DFT results

Q: What does r²SCAN+rVV10 give for an originally pristine wurtzite-type ZnO(10-10) surface carrying 6.0 H adatoms per nm² (1.34 nm² cell)?
A: The mean Bader charge per added hydrogen atom bonded to 1 O is 0.59 e and the average H-O distance for added H with 1 bonded O neighbors is 0.970 Å.

Task: estimate the r2SCAN meta-GGA result for an O atom (bonded to 2 In and 1 Zn; 3.89 Å from the defect) at an O vacancy (charge +2; the missing O was bonded to 1 In, 1 Ga and 1 Zn; nearest metals In at 2.6 Å, Zn at 2.9 Å and Zn at 3.4 Å) in low-density a-InGaZnO4 (ρ = 5.24 g/cm³) (remark: such values missed their lab check; a learned potential made the glass; includes a lasting rearrangement of the glass).
Answer: C_Q(¹⁷O) 4.49 MHz and electric field gradient asymmetry parameter 0.46

Q: What does DD-PBE0 give for an O vacancy in amorphous In-Ga-Zn oxide (In:Ga:Zn = 2:1:2) (161-atom sample no. 2) (remark: a learned potential made the glass; not checked against measurements)?
A: The long-range migration barrier from the lowest-energy site, charge state +2 is 1.42 eV.

Task: estimate the ωB97X-D3(BJ) result for gaseous AsMe3⁺ (doublet, cation of: trimethylarsine).
Answer: Hirshfeld charge on As 0.54 e, stockholder (Hirshfeld) charge on each methyl ligand 0.15 e, unpaired spin population on arsenic from Hirshfeld analysis 0.72 and Hirshfeld spin population on each methyl ligand 0.09

Task: estimate the r²SCAN+rVV10 result for the band of the P-H stretch of PH2 bonded to Si (2 modes per cell) at the reacting site after the step PH3(g) → PH2* + H* (at two bonded surface atoms (bare Si and bare Si)) on otherwise hydrogen-covered silicon (110) face (1.3 nm² cell) (remark: the product may have lower forms).
Answer: harmonic freq. (intensity-weighted avg.) 2392 cm^-1, band position with Morse anharmonic correction 2301 cm^-1 and harmonic wavenumber with deuterium substituted for hydrogen 1717 cm^-1

Task: estimate the BEEF-vdW on rev-vdW-DF2 geometries result for an ordered monolayer of the phosphonic acid C11H25O4P (R-PO(OH)2 → RPO3H* + ½ H2, R = 11-hydroxyundecyl) on unmodified tungsten (110) (remark: this kind of calculation missed its lab check).
Answer: surface coverage that minimizes the energy per molecule (out of 3.54, 4.04 and 4.72) 4.72 molecules/nm²

Task: estimate the r²SCAN+rVV10 result for B-doped wurtzite GaN with B on 8.33% of cation sites ((0001) film at +2% biaxial strain, one quasi-random Ga44B4N48 cell, lowest unconstrained path found for polarization reversal in 48 formula units).
Answer: transition-state cell volume normalised by the number of cation sites 22.53 Å³, c/a at the transition state 1.607 and calculated energy gap (at the transition state) 2.24 eV

Q: What does B2GP-PLYP-D3(BJ)//ωB97X-D3(BJ) give for the gas-phase dissociative ionization e⁻ + AsCl2(SMe) → AsCl2⁺ + SMe + 2 e⁻ (remark: not checked against measurements)?
A: The thermodynamic energy threshold E_thr at 0 K is 11.08 eV.